Computed values

At the HLE17 level, tetragonal Co4Al3 in I4/mmm, #139 shows a magnetic moment of 0.7 μB per atom.
According to mBEEF, tetragonal CrPt in P4/mmm, #123 has a magnetic moment of 0.0 μB per atom.
According to PBEsol+U, rhombohedral BiGa2FeO6 in R3, #146 (remark: not the ground state) has a magnetic moment of 0.5 μB per atom.
At the LDA level, L12 FePd3 (7.5 GPa) shows a magnetic moment of 1.1 μB per atom. As measured, FePd3 (Cu3Au type, Pm-3m) at ambient pressure has a saturation moment per atom of 1.1 μB (polycrystal, atomically ordered, extrapolated to 0 K, magnetisation).
According to mBEEF, rhombohedral TiInF6 in R-3, #148 has a magnetic moment of 0.1 μB per atom.
According to r2SCAN+rVV10, cubic CoCu4In in F-43m, #216 (remark: doubtful: the cells may be in different spin or electronic states, so their differences needn't come from the stated change) has a magnetic moment of 0.3 μB per atom.
At the r²SCAN level, tetragonal La2Fe2O3S2 in I4/mmm, #139 (remark: doubtful: two programs disagree under PBEsol) shows a magnetic moment of 0.9 μB per atom.
At the LDA level, CrFeSi2 in Fm-3m shows a magnetic moment of 0.3 μB per atom.
According to GGA-PBEsol, HfNbCrN3 in C2/m (remark: not the ground state) has a magnetic moment of 0.3 μB per atom.
At the LDA level, tetragonal Co4Rh in I4/m, #87 (16 GPa) shows a magnetic moment of 0.5 μB per atom.
According to r²SCAN, tetragonal LiMnSb in P4/nmm, #129 (remark: not the ground state) has a magnetic moment of 1.6 μB per atom.
According to GGA-PBEsol, orthorhombic Fe2Ir5Si in Pbam, #55 (remark: not the ground state) has a magnetic moment of 0.8 μB per atom.
At the MS-B86bl level, tetragonal Np2Pd2In in P4/mbm, #127 (remark: not the ground state) shows a magnetic moment of 1.5 μB per atom.
At the r²SCAN level, tetragonal Pt3Ni4Cu in I4/mmm, #139 (15 GPa) (remark: doubtful) shows a magnetic moment of 0.5 μB per atom.
At the TM level, hexagonal Co4PdCu in P-6, #174 (-0.8% uniaxial strain parallel to [11-20]) shows a magnetic moment of 1.2 μB per atom.
At the TPSS level, tetragonal CaMnO2 in P4/mmm, #123 (remark: not the ground state) shows a magnetic moment of 0.9 μB per atom.